Y2C2IBr, sheet, -1.5% uniaxial strain in its plane, at right angles to a shortest lattice vector | DFT (PBE) | lattice constant a: 3.848 Å | lattice constant b: 7.065 Å | mean distance to the nearest neighbour: 2.217 Å | height between the outermost atoms: 6.859 Å | shortest distance from Br to its first shell of neighbours: 2.898 Å | longest distance from Br to its first shell of neighbours: 3.068 Å
Au2Bi (Fd-3m) | DFT (PBE) | energy of formation: -0.05 eV per atom